Simulation summary

We ran HSE06 hybrid DFT on Ga2AsN (Pmc2_1, #26) (remark: doubtful: it includes the strain energy of another functional's geometry) and found that its energy of mixing from GaN and GaAs in the P63mc structure is 246.5 meV/atom.